First-principles data

[PBE] SbO2 (Fm-3m), on the lattice of BiO2: density of states at the Fermi level = 0.648 states/eV per atom, mean Fermi velocity = 3.015 10⁵ m/s